First-principles data

Within MS0, the (0001) surface plane of Y2Ga3Al3 [No. 166] (9.3-Å-thick slab) (remark: doubtful: it includes the strain energy of another functional's geometry) is found to have a surface energy of 1.12 J/m2.
The (10-10) surface plane of TiCu3Al2 [No. 194] (3.5-Å-thick slab) was studied in r2SCAN+rVV10, where its surface energy equals 2.11 J/m2.
The (11-20) surface of CaSn2 [R-3m] (11.1 Å film) was studied in r2SCAN, where its surface energy equals 0.83 J/m2.
The (100) surface of TiTa2NbC4 [I-4m2] (4.4 Å film) was studied in r2SCAN+SOC (remark: doubtful: it includes the strain energy of another functional's geometry), where its surface energy equals 1.87 J/m2.
The (110) surface plane of TiVO4 [No. 20] (4.6-Å-thick slab) was studied in SevenNet-0 (machine-learned potential), where its surface energy equals 0.47 J/m2.
The (10-11) surface of Sc4S [R-3m] (5.8 Å film) was studied in PET-MAD-S 1.6 (machine-learned potential) (remark: doubtful: the cells may differ in a second way, such as a distortion that only some of them made, so their differences needn't come from the stated change), where its surface energy equals 0.99 J/m2.
The (010) surface plane of Ag2PbBr4 [No. 12] (11.2-Å-thick slab) was studied in LDA (remark: doubtful: it includes the strain energy of another functional's geometry), where its surface energy equals 0.27 J/m2.
Within LDA, the (10-10) surface plane of MgYAu2 [No. 194] (12.0-Å-thick slab) (remark: doubtful: it includes the strain energy of another functional's geometry) is found to have a surface energy of 1.89 J/m2.